First-principles data

crystal	case	theory	remark	result
clean (111) surface of platinum	surface Pt atom (bonded to 9 Pt, and to N and 3 Si of the adsorbate; 0.1 Å below the adsorbate-free surface's top heavy atom) beside reacted trisilylamine (split into H3NSi3 (on Pt) and 6 × H (on Pt)), coverage 0.94 per nm²	r2SCAN on r2SCAN+rVV10 geometries	other products may be lower	Q_Bader of Pt (ground state) -0.08 e; net Bader charge of the core-ionized platinum atom, core-hole charge included 0.01 e
Pt(111)/m-HfO2(010)/Pt(111) MIM stack	Pt atom (bonded to 9 Pt at 2.69 to 2.84 Å; 2.7 Å from the defect's centre; in the electrode's outer plane) at F on O's site (2.4 Å into the monoclinic HfO2(010) from the electrode's outer plane) in a stack	DFT (r2SCAN)	one small model of the interface	topological (Bader) charge of Pt in the ground state -0.02 e